DFT results

We ran r2SCAN+rVV10 on FeZr2P2 [P21/m] and found that its volume is 16 Å³/atom.
We ran r2SCAN+D4 on NH4SiBr3 [R3m] and found that its volume is 19 Å³/atom.
We ran r2SCAN on SnAuF8 [C2/c] and found that its volume is 14 Å³/atom.
We ran rev-vdW-DF2 on CdHgOCl2 [P3m1] and found that its volume is 23 Å³/atom.